First-principles data

When a beryllium dopant on a molybdenum site in 2H-molybdenum disulfide (P6_3/mmc) is calculated with HSE06 hybrid DFT (remark: this charge state isn't settled), the Be–S nearest-neighbour bond length for charge -4 is 2.01 Å and the displacement of Be from the lattice site in charge state -4 is 0.73 Å.